Calculated properties

## Lu-substituted Al0.83Sc0.17N in the rocksalt structure (Lu cation-site fraction 2.08%), zero stress, one Al39Sc8LuN48 special quasirandom structure (SQS)
LDA results
remark: the same calculation in r2SCAN+rVV10 missed its lab check
relative energy with respect to the wurtzite phase: 107.4 meV per formula unit

## zincblende AlN with 16.7% In cation substitution, zero stress, one Al40In8N48 special quasirandom structure (SQS)
LDA results
remark: not checked against measurements
relative energy with respect to the wurtzite phase: 12.6 meV per formula unit

## layered hexagonal GaN co-doped with 12.5 cat% Ca and 12.5 cat% Hf, held flat, zero stress, one Ga36Ca6Hf6N48 special quasirandom structure (SQS)
LDA results
remark: not checked against measurements
relative energy with respect to the wurtzite phase: 262.7 meV per formula unit

## zincblende ZnO with 16.7% Be cation substitution, zero stress, one Zn40Be8O48 special quasirandom structure (SQS)
r²SCAN+rVV10 results
remark: not checked against measurements
relative energy with respect to the wurtzite phase: 12.9 meV per formula unit

## zincblende AlN with 8.33% Cr cation substitution, zero stress, one Al44Cr4N48 special quasirandom structure (SQS)
PBEsol results
remark: not checked against measurements
relative energy with respect to the wurtzite phase: 16.6 meV per formula unit

## cubic (zinc blende) Al0.67Sc0.33N with 6.25 cation% substitutional Ca and compensating N vacancies (2.08% of N sites), zero stress, one Al29Sc16Ca3N47 special quasirandom structure (SQS)
LDA results
remark: not checked against measurements
relative energy with respect to the wurtzite phase: 140.2 meV per formula unit

## Y-substituted Al0.75Sc0.25N in the rocksalt structure (Y cation-site fraction 2.08%), zero stress, one Al35Sc12YN48 special quasirandom structure (SQS)
PBEsol results
remark: the same calculation in r2SCAN+rVV10 missed its lab check
relative energy with respect to the wurtzite phase: 86.9 meV per formula unit

## zinc blende ZnO with Be on 8.33% of the cation sites, stress-free, one quasi-random Zn44Be4O48 cell
r²SCAN+rVV10 results
remark: not checked against measurements
relative energy with respect to the wurtzite phase: 15.5 meV per formula unit

## Ga-substituted Al0.75Sc0.25N in the rocksalt structure (Ga cation-site fraction 25%), zero stress, one Al24Sc12Ga12N48 special quasirandom structure (SQS)
PBEsol results
remark: the same calculation in r2SCAN+rVV10 missed its lab check
relative energy with respect to the wurtzite phase: 213.7 meV per formula unit

## layered hexagonal AlN doped with 2.08 cat% B, held flat, zero stress, one Al47BN48 special quasirandom structure (SQS)
PBEsol results
remark: not checked against measurements
relative energy with respect to the wurtzite phase: 204.6 meV per formula unit

## zincblende Ga0.75Sc0.25N with 12.5% Y cation substitution, zero stress, one Ga30Sc12Y6N48 special quasirandom structure (SQS)
HSE06 on r²SCAN+rVV10 geometries results
remark: not checked against measurements
relative energy with respect to the wurtzite phase: 81.6 meV per formula unit

## layered hexagonal GaN doped with 25 cat% Y, held flat, zero stress, one Ga36Y12N48 special quasirandom structure (SQS)
PBEsol results
remark: not checked against measurements
relative energy with respect to the wurtzite phase: 283.6 meV per formula unit

## zincblende Ga0.75Sc0.25N with 8.33% B cation substitution, zero stress, one Ga32Sc12B4N48 special quasirandom structure (SQS)
PBEsol results
remark: not checked against measurements
relative energy with respect to the wurtzite phase: 40.9 meV per formula unit

## zinc-blende-type AlN alloyed with Zn and Ti at cation fractions of 12.5% and 12.5%, respectively, zero stress, one Al36Zn6Ti6N48 special quasirandom structure (SQS)
PBEsol results
remark: not checked against measurements
relative energy with respect to the wurtzite phase: 9.3 meV per formula unit

## rock salt AlN with Mg on 4.17% of the cation sites and Ta on 2.08% of the cation sites, stress-free, one quasi-random Al45Mg2TaN48 cell
LDA results
remark: the same calculation in r2SCAN+rVV10 missed its lab check
relative energy with respect to the wurtzite phase: 161.7 meV per formula unit

## zincblende Al0.83Sc0.17N with 2.08% Y cation substitution, zero stress, one Al39Sc8YN48 special quasirandom structure (SQS)
HSE06 on r²SCAN+rVV10 geometries results
remark: not checked against measurements
relative energy with respect to the wurtzite phase: 80.6 meV per formula unit

## rock salt AlN with Nd on 8.33% of the cation sites, stress-free, one quasi-random Al44Nd4N48 cell
r²SCAN+rVV10 results
remark: this method missed its lab check
relative energy with respect to the wurtzite phase: 427.9 meV per formula unit

## zinc-blende-type GaN alloyed with Sr and Sn at cation fractions of 25% and 25%, respectively, zero stress, one Ga24Sr12Sn12N48 special quasirandom structure (SQS)
LDA results
remark: not checked against measurements; a structure has almost no gap, so the k-mesh may be too coarse
relative energy with respect to the wurtzite phase: 66.2 meV per formula unit

## rock salt Zn0.67Mg0.33O with uncompensated vacancies on 2.08% of the O sites, zero stress, one Zn32Mg16O47 special quasirandom structure (SQS)
HSE06 on r²SCAN+rVV10 geometries results
remark: the same calculation in r2SCAN+rVV10 missed its lab check
relative energy with respect to the wurtzite phase: 125.5 meV per formula unit

## hafnium-doped rocksalt Al0.75Sc0.25N, dopant site fraction 12.5%, compensating cation-vacancy site fraction 4.17%, zero stress, one Al28Sc12Hf6N48 special quasirandom structure (SQS)
LDA results
remark: the same calculation in r2SCAN+rVV10 missed its lab check
relative energy with respect to the wurtzite phase: -30.3 meV per formula unit

## zinc-blende-type AlN alloyed with Mg and Ti at cation fractions of 16.7% and 16.7%, respectively, zero stress, one Al32Mg8Ti8N48 special quasirandom structure (SQS)
HSE06 on r²SCAN+rVV10 geometries results
remark: not checked against measurements
relative energy with respect to the wurtzite phase: 51.6 meV per formula unit

## zincblende Al0.83Sc0.17N with 2.08% La cation substitution, zero stress, one Al39Sc8LaN48 special quasirandom structure (SQS)
PBEsol results
remark: not checked against measurements
relative energy with respect to the wurtzite phase: 70.3 meV per formula unit

## zincblende Al0.75Sc0.25N with 12.5% La cation substitution, zero stress, one Al30Sc12La6N48 special quasirandom structure (SQS)
PBEsol results
remark: not checked against measurements
relative energy with respect to the wurtzite phase: 85.6 meV per formula unit

## layered hexagonal AlN doped with 33.3 cat% Sc, held flat, zero stress, one Al32Sc16N48 special quasirandom structure (SQS)
r2SCAN results
remark: not checked against measurements
relative energy with respect to the wurtzite phase: 86.3 meV per formula unit